[MACE-MPA-0 (machine-learned potential)] GeSi5N8 (space group No. 166), S_N (next to 4 Si), 1 in every 16 substituted: substitution energy = 3.79 eV
[PBE] ZnSnO3 (space group No. 12), (100) slab, 12.6 Å thick layer: electron affinity (EA) = 5.49 eV